First-principles data

Calculations on anion-site S-doped P21/c monoclinic HfO2 at 6.25% of anion sites (no external stress, supercell composition Hf32O60S4) with r2SCAN+rVV10 yield an ECN of Hf of 6.5, an average bond length of Hf of 2.143 Å, an ECN of O of 3.4, an average bond length of O of 2.137 Å, an ECN of S of 3.7 and an average bond length of S of 2.558 Å.
Calculations on the reaction 1/2 [CoCl2]2(g) + 1/3 B2H6(g) → Co(s) + 2/3 BCl3(g) + H2(g) with optB88-vdW//rev-vdW-DF2 (remark: this method missed its lab check, putting depositions too far uphill) yield a reaction energy without zero-point or thermal corrections of -1.51 eV, a ΔG_rxn (200 °C, each gas at 1 bar) of -1.91 eV, a ΔG_rxn (300 °C, each gas at 1 bar) of -1.97 eV and a ΔG_rxn (400 °C, each gas at 1 bar) of -2.03 eV.
Calculations on a substrate-free layer, 1.84 nm thick, parallel to the (100) plane of NbP (space group I41md) (thickness of 11 atomic planes) with RPBE on rescaled r2SCAN geometries (remark: functionals differ widely on its moments; another spin state competes) yield a density of states at the Fermi level of 0.242 states/(eV atom).
Calculations on polar orthorhombic Hf0.5Zr0.5O2 (space group Pca2_1) with 3.12% of the cations replaced by Y and 3.12% by P (zero stress, single Hf15Zr15YPO64 SQS, homogeneous polarization switching via the tetragonal phase) with r2SCAN+rVV10 (remark: not checked against measurements) yield a ΔE between final and initial polarization states, E_final − E_initial, with dopants kept on their original sites of -4.6 meV per formula unit and a ferroelectric polarization Ps along c, half of the total reversal 2P_s of 42.1 μC/cm².
With optB88-vdW//rev-vdW-DF2, we obtain for atomic Cl adsorbed on Al/Rh-terminated RhAl(110) precovered with 5.9 Cl per nm² (1.01 nm² cell) (remark: the same calculation in rev-vdW-DF2 missed its lab check on clean surfaces) an adsorption energy E_ads (negative = bound) of -2.93 eV and a change in adsorption energy relative to the clean surface (positive = weaker binding) of 0.57 eV.
Calculations on the gas-phase dissociative ionization e⁻ + Si(OH)(OMe)3 → Si(OMe)3⁺ + OH + 2 e⁻ with CCSD(T)//ωB97X-D3(BJ) (remark: not checked against measurements) yield a thermochemical onset at 0 K of 11.97 eV.
Calculations on the gas-phase dissociation LaCl2(NHtBu) → LaCl2 + NHtBu with B2GP-PLYP-D3(BJ)//ωB97X-D3(BJ) (remark: not checked against measurements) yield a D_0 of 4.02 eV.
Calculations on Co_Al at the (112) APB in AlNi (space group Pm-3m) (R = 1/2[11-1]) with r²SCAN (remark: not checked against measurements) yield a segregation energy at the site closest to the fault plane (negative = bound) of -0.592 eV.
With HSE06 + transition-state theory with r2SCAN prefactors, we obtain for an O vacancy in amorphous In-Zn oxide (In:Zn = 1:1) (162-atom sample no. 4) (remark: a learned potential made the glass; not checked against measurements) a log10 D (cm²/s) at 200 °C, EF at the CBM, with trapping in charge state 0 of -16.6 and a log10 D (cm²/s) at 300 °C, EF at the CBM, with trapping in charge state 0 of -14.0.
With PBEsol ΔSCF on r2SCAN+rVV10 geometries, we obtain for a C atom (in CH3; bonded to 3 H, and to Zn of the surface) of reacted GaMe3 (split into C2H6Ga (on F and O) and CH3 (on Zn)) on fluorinated wurtzite ZnO(10-10) (F coverage 11.9 nm⁻²) (adsorption density 0.75 nm⁻²) (remark: not checked against measurements; the surface is metastable, as it has a lower form; other products may be lower) a ΔBE(C 1s) vs. C bonded to 3 H and Ga in GaMe3(g) of 0.26 eV.
With binary-encounter-Bethe (BEB) theory on G0W0 levels//ωB97X-D3(BJ), we obtain for gaseous MoCl4(NCMe) (name: (acetonitrile)tetrachloromolybdenum) (remark: not checked against measurements) a total electron-impact ionization cross section at 10 eV of 0.226 Å², a total electron-impact ionization cross section at 12 eV of 1.07 Å², a total electron-impact ionization cross section at 15 eV of 4.60 Å², a total electron-impact ionization cross section at 20 eV of 10.7 Å², a total electron-impact ionization cross section at 30 eV of 18.8 Å² and a total electron-impact ionization cross section at 50 eV of 25.0 Å².
Calculations on Al(C2H5)2Cp adsorbed on Al-terminated D023-ZrAl3(110) with rev-vdW-DF2 (remark: this method missed its lab check; some starts fell apart, so it may be short-lived) yield a formation energy (against Al(C2H5)2Cp(g)) of -1.45 eV and a reaction energy of formation from solid aluminum, gaseous CH4 and gaseous H2 of 7.18 eV.
With harmonic transition-state theory on optB88-vdW//rev-vdW-DF2, we obtain for the reaction Ru(C6H6)(tmm)* → Ru(C6H6)* + tmm* on Ru(0001) precovered with 3.1 tmm per nm² (1.59 nm² cell, tmm: trimethylenemethane) (remark: the same calculation in rev-vdW-DF2 missed its lab check on clean surfaces' barriers; only an estimate, as no saddle converged; may be too fast, as any rise to the separated fragments isn't counted) a log10(k1/s⁻¹), forward step, T = 200 °C of -55.4, a log10(k1/s⁻¹), forward step, T = 300 °C of -43.3, a log10(k1/s⁻¹), forward step, T = 400 °C of -34.9 and a log10 of the unblocked reaction probability per gas-surface encounter at 300 °C (no blocking by the layer) of -54.3.
Calculations on a surface Al atom (bonded to 3 N, and to N of the adsorbate; 0.1 Å above the adsorbate-free surface's top heavy atom; one of 3 alike) beside reacted W(NtBu)2(NMe2)2 (split into C10H24N3W (on Al and N) and C2H6N (on Al)) on bare, unpassivated (10-10) AlN (adsorption density 0.59 nm⁻²) with r2SCAN ΔSCF on r2SCAN+rVV10 geometries (remark: its lab check passed, but had no case like this; other products may be lower) yield an Al 2p3/2 relative binding energy (substrate line set to zero) of 0.10 eV, an initial-state contribution to the Al 2p3/2 core-level shift relative to the substrate peak of 0.09 eV and a relaxation contribution to the Al 2p3/2 chemical shift with respect to the substrate peak of 0.01 eV.
With r2SCAN on r2SCAN+rVV10 geometries, we obtain for an O atom (in Cl2MoO2; bonded to Mo) of reacted MoO2Cl2 (turned into Cl3MoO2 (with Cl from the slab, on Si)) on Si0.5Ge0.5(100)-(2×1):Cl with one Cl per dimer atom (adsorption density 0.82 nm⁻²) (remark: one random arrangement of the alloy; other products may be lower) an initial-state Bader charge of O (no core hole) of -0.67 e.
With HSE06 on r2SCAN geometries, we obtain for an O atom (bonded to 1 Ga and 3 Zn; 3.53 Å from the defect) at interstitial H (charge +1; as a hydroxyl; nearest metals Zn at 2.3 Å, Zn at 2.3 Å, Zn at 2.5 Å, Zn at 2.6 Å and Zn at 2.6 Å) in non-crystalline Ga-Zn oxide of metal composition Ga:Zn = 1:5 (remark: such values missed their lab check; a learned potential made the glass) a ¹⁷O NMR quadrupolar coupling parameter C_Q of 3.52 MHz.
Calculations on Zr on Sc's site in cubic Sc2O3 (space group Ia-3) (on the Sc site with 6 O neighbours at a mean 2.12 Å, net spin 1 μB at charge 0 and 0 μB at charge -1) with r2SCAN + one-dimensional multiphonon theory with HSE06 coupling (remark: one charge is never the lowest (negative U); such values missed their lab check badly, and real capture can be far faster) yield a σn (direct multiphonon, 300 K, q = 0) of 2.4e-18 cm².
Calculations on the recoil ejection of AlF2 from the surface of fluorinated α-Al2O3 (0001) with terminal and bridging F coverages of 5.1 and 5.1 nm⁻² (whole AlF2 group kicked away from the surface along its normal, ligands shared with neighbours included, 2 Al-O and 2 F-Al surface bonds, Al 1.61 Å below the topmost atom, 1.37 nm² slab cell at 0 K) with PBEsol on r2SCAN geometries (remark: not checked against measurements) yield an energy to remove a neutral AlF2 fragment to infinity without any relaxation of 10.41 eV.
Calculations on Pd at the Σ13 (431)[-111] symmetric tilt grain boundary in fcc Cu (one solute atom per 0.98 nm²) with r²SCAN (remark: this method missed its lab check) yield an energy change on moving the solute from a substitutional site in bulk Cu to the most stable segregation site of -0.33 eV.
Calculations on a surface Rh atom (bonded to 9 Rh, and to W of the adsorbate; 0.1 Å above the adsorbate-free surface's top heavy atom) beside reacted WOCl4 (split into Cl2OW (on Rh) and 2 × Cl (on Rh)) on clean (111) surface of rhodium (adsorption density 1.01 nm⁻²) with RPBE ΔSCF on r2SCAN+rVV10 geometries (remark: its lab check passed, but had no case like this; other products may be lower) yield a Rh 3d5/2 core-level binding energy (CLBE, Fermi-level reference, aligned to one measured peak) of 307.42 eV and a Rh 3d5/2 relative binding energy (substrate line set to zero) of 0.20 eV.
Calculations on Mg on Ga's site next to a vacancy of Ga in wurtzite GaN (space group P63mc) (net spin 2 μB at charge 0 and 3 μB at charge -1, in a metastable form at charge 0) with HISS (remark: may be a broken-symmetry spin state; the spin is unsure; the carrier's state changes on the way, so the curve is extrapolated; the carrier changes its orbital on the way; such barriers missed their lab check, and real ones can be far lower) yield a Marcus activation energy for electron capture by the defect in charge state 0 of 1.17 eV.
With ωB97X-D3(BJ), we obtain for the protonolysis reaction WCl4F2(g) + HF(g) → WCl3F3(g) + HCl(g) a ΔSr(T = 298 K, P = 1 bar) of 14.4 J/(mol K) and a zero-point energy correction to the reaction enthalpy of -3.8 kJ/mol.
Calculations on cluster of 5 Nb atoms on Ta(110) (most stable configuration found, no reaction with the surface) with RPBE (remark: the same calculation in r2SCAN+rVV10 missed its lab check) yield a −E_form per atom of the adsorbed cluster, relative to isolated adatoms (positive = stable) of 0.60 eV, a detachment energy of one atom to an isolated adatom of 0.72 eV, a formation energy per atom with respect to bulk metal of 0.34 eV, an Eb/n relative to isolated gas-phase atoms (positive = bound) of 6.05 eV and an energy required to break up into separate 3- and 2-atom clusters on the surface of 0.88 eV.
With r2SCAN with a full core hole, we obtain for an O atom (neighbours Ga at 1.80 Å (which has 4 O), Ga at 1.88 Å (5 O), Ga at 1.96 Å (6 O)) in amorphous In-Ga-Zn oxide (In:Ga:Zn = 3:2:1) (defect-free, quenched sample 2, 1 eV broadening, energy scale calibrated to ZnO's measured peak) (remark: such values missed their lab check; a learned potential made the glass) an O K-edge onset energy (σ = 0.25 Mb) of 532.85 eV, a normalized first moment of the O K-edge XAS spectrum over 528–548 eV of 538.95 eV, a photon energy of the 1st of 3 absorption maxima at the oxygen K edge of 535.9 eV, a photon energy of O K-edge absorption peak 2 of 3 of 537.9 eV and an energy of the 3rd of 3 absorption maxima at the oxygen K edge of 541.4 eV.